Computed values

PBEsol gives rhombohedral AgLi (R-3m) a ρλ along the c-axis of 9.473 10⁻¹⁶ Ω m².
r2SCAN gives a neutral Ta interstitial in Ta (Im-3m) (32-atom cell, from the pure elements) an energy of formation of 6.9 eV.
optB88-vdW predicts that a sheet of HfSSe (C2/m) (3 layers) has a valence band maximum below the vacuum level of 6.1 eV.
PBE predicts that tetragonal LaO8P2Y (I-4m2) (remark: doubtful) has an electron band mass of 2.20 m₀.